Simulation summary

Mg15Si (P-6m2, no. 187), V_Mg⁰ (site 4 of 5), supercell of 48 atoms | PBEsol | density of states within about 0.4 eV of the Fermi level 0.404 states/eV per atom
Hf4Ti2CN5 (P3m1, no. 156), V_Hf⁰ (site 4 of 4), supercell of 48 atoms | PBEsol | density of states within about 0.4 eV of the Fermi level 0.293 states/eV per atom
Ir5RhCo8 (C2, no. 5) | HSE06 | density of states within about 0.4 eV of the Fermi level 0.490 states/eV per atom | spin polarisation near the Fermi level -11.86 % | largest spin moment on one atom 2.220 μB
Cs2HgF5 (P4/mmm, no. 123) | r²SCAN+D3(BJ)-ATM+SOC | density of states within about 0.4 eV of the Fermi level 0.436 states/eV per atom
TaMoSiC3 (Cm, no. 8) | AM05 | density of states within about 0.4 eV of the Fermi level 0.488 states/eV per atom
GdOs2Si2 (I4/mmm, no. 139), Ru_Os, 1 out of 10 | HSE06 | density of states within about 0.4 eV of the Fermi level 0.368 states/eV per atom | spin polarisation near the Fermi level -3.07 % | net spin moment of the cell 36.3 μB | largest spin moment on one atom 7.149 μB
L21 TiCu2In, Cu_In⁰, supercell of 32 atoms | MS1 | density of states within about 0.4 eV of the Fermi level 0.423 states/eV per atom
Zr2MoGe6 (C222, no. 21) | HSE06 | density of states within about 0.4 eV of the Fermi level 0.248 states/eV per atom
HfRh2Ga (P4/mmm, no. 123) | HSE06 | density of states within about 0.4 eV of the Fermi level 0.334 states/eV per atom
Cd3In (P4/mmm, no. 123), Zn_In, +0.8% equibiaxial strain parallel to (001), Zn doping level 25% | HSE06 (remark: doubtful) | density of states within about 0.4 eV of the Fermi level 0.318 states/eV per atom
ScCo4Al3 (P4/mmm, no. 123), V_Al⁰ (site 3 of 3), supercell of 32 atoms | PBEsol | density of states within about 0.4 eV of the Fermi level 0.502 states/eV per atom
ordered Ta0.1875Nb0.8125 (Amm2, no. 38), Nb_Ta⁰ (next to 6 Nb and 2 Ta), supercell of 32 atoms | r²SCAN | density of states within about 0.4 eV of the Fermi level 1.355 states/eV per atom
Sc3Si5 (P31m, no. 157) | rVV10 | density of states within about 0.4 eV of the Fermi level 0.373 states/eV per atom
ZrAuZn2 (F-43m, no. 216) | AM05 | density of states within about 0.4 eV of the Fermi level 0.343 states/eV per atom
Sr4Cu15AgAs8 (Cm, no. 8) | LDA | density of states within about 0.4 eV of the Fermi level 0.250 states/eV per atom
MnCu3Te4 (P-43m, no. 215), O_i⁰, supercell of 32 atoms | r²SCAN | density of states within about 0.4 eV of the Fermi level 0.528 states/eV per atom | spin polarisation near the Fermi level 20.34 % | net spin moment of the cell 11.84 μB | largest spin moment on one atom 3.912 μB
Co4Pt3Pd (P4/mmm, no. 123), Fe_Pt (site 2 of 2), 16.7% Fe doping | TM | density of states within about 0.4 eV of the Fermi level 0.978 states/eV per atom | spin polarisation near the Fermi level -61.60 % | net spin moment of the cell 20.35 μB | largest spin moment on one atom 2.894 μB
Ca4HfNb3N8 (R-3m), neutral H interstitial, 32-atom cell | optB88-vdW | density of states within about 0.4 eV of the Fermi level 0.276 states/eV per atom
TaWSSe3 (P-3m1, no. 164), I_Se (site 2 of 3), 1 out of 18 | rVV10 | density of states within about 0.4 eV of the Fermi level 0.345 states/eV per atom
Ta3AlB8 (P6/mmm, no. 191) | MS0 | density of states within about 0.4 eV of the Fermi level 0.234 states/eV per atom
RuAl6 (Cmcm), Fe substituting for Ru, 1 in 4 | LDA | density of states within about 0.4 eV of the Fermi level 0.300 states/eV per atom
L12 NbRu3, W_Nb, 1 out of 8 | LDA | density of states within about 0.4 eV of the Fermi level 1.080 states/eV per atom
ordered Ba0.5Sr0.5Al2 (F-43m, no. 216), V_Ba⁰, supercell of 24 atoms | r²SCAN | density of states within about 0.4 eV of the Fermi level 0.506 states/eV per atom
La4AuZn2Al (C2/m, no. 12) | r²SCAN | density of states within about 0.4 eV of the Fermi level 0.824 states/eV per atom
Cu2GeS3 (Imm2) | r²SCAN+rVV10 | density of states within about 0.4 eV of the Fermi level 0.104 states/eV per atom
Ti4VAl2C3 (R-3m), Cl substituting for C (next to 3 Ti and 3 V), 1 in 12 | r²SCAN+D3(BJ)-ATM | density of states within about 0.4 eV of the Fermi level 0.429 states/eV per atom
TiSi2 (C2/c, no. 15), Be_Si (12-fold site), 1 out of 20 | HSE06 | density of states within about 0.4 eV of the Fermi level 0.185 states/eV per atom
Pd8InAl2 (P-1) | HISS | density of states within about 0.4 eV of the Fermi level 0.257 states/eV per atom
Pd3Sn2S2 (I2_13, no. 199) | r²SCAN+SOC | density of states within about 0.4 eV of the Fermi level 0.329 states/eV per atom
Pb4Si4Ge3C5 (Imm2, no. 44) | r²SCAN | density of states within about 0.4 eV of the Fermi level 0.220 states/eV per atom
CoPtNi6 (P-6m2, no. 187), V_Ni⁰ (site 1 of 2), supercell of 24 atoms | PBEsol | density of states within about 0.4 eV of the Fermi level 1.472 states/eV per atom | spin polarisation near the Fermi level -65.24 % | net spin moment of the cell 17.66 μB | largest spin moment on one atom 1.938 μB
AgCu8Se6 (R-3, no. 148) | HSE06 | density of states within about 0.4 eV of the Fermi level 0.408 states/eV per atom